Interstitial Ar diffusion in TiAl (No. 123) was studied in PBEsol on rescaled r²SCAN geometries (remark: not checked against measurements; run without spin, though r2SCAN would give the crystal moments; reaching this path from the most stable site may cost more), where its E_m in the (001) plane (w/o ZPE) equals 1.35 eV and its diffusion barrier in the (001) plane with r2SCAN zero-point correction equals 1.33 eV.